First-principles data

a slab model of the monoclinic ZrO2 (110) surface (P21/c, free-standing, 5 cation layers) (adsorbate-free) was studied in LDA on r2SCAN+rVV10 geometries (remark: not checked against measurements), where its E_surf (mean of both faces) equals 1.82 J m⁻², its energy difference E − Em (m: bulk monoclinic P21/c phase) equals 877.7 meV per cation and its unsigned vacuum potential jump ΔV_vac between opposite faces equals 0.03 eV.